PBEsol on HSE06 geometries run on diamond cubic elemental silicon [Fd-3m, #227], substitutional magnesium atom (Mg_Si), charge 0, spin 1, about C3v symmetry, nucleus: Si with 4 Si at 2.35 to 2.36 Å, 3.69 Å from the atom with the most spin, mean of 6 alike finished: net spin on the atom (in its Voronoi cell) = 0.031 electrons
PBEsol on HSE06 geometries run on 4H-carborundum, hydrogen-magnesium pair (Hᵢ–Mg_Si), 4H polytype, charge +1, spin 1, on the quasi-cubic site of Si, about Cs symmetry, nucleus: Si with 4 C at 1.86 to 1.88 Å, 1.86 Å from the atom with the most spin, mean of 2 alike finished: net spin on the atom (in its Voronoi cell) = 0.009 electrons
r2SCAN on HSE06 geometries run on monoclinic HfO2 [P21/c], In on Hf's site next to a vacancy of O, charge 0, spin 1/2, on the O site with 3 Hf at a mean 2.08 Å, about C1 symmetry, nucleus: Hf with 6 O at 2.03 to 2.16 Å, 3.86 Å from the atom with the most spin (remark: this charge is never the stable one) finished: net spin on the atom (in its Voronoi cell) = 0.119 electrons